compound  symmetry  theory  density [g/cm³]  energy above competing phases [meV/atom]
Li2FeW2O8  P-1, No. 2  r²SCAN+U  6.79  -7